amorphous Al2O3 with 7.2 F/nm², reaction Al* + 3 F* + HNMe2(g) → Al vacancy + AlF2(NMe2)(g) + HF(g) at a top Al atom (originally bonded to 2 O and 2 F), 1.11 nm² supercell
functional: ωB97M-V//r²SCAN+rVV10
remark: r2SCAN+rVV10 missed its lab check on which materials etch; one patch of a glass that a learned potential made; the surface is metastable, as it has a lower form
energy change of the overall reaction per etched atom: 4.02 eV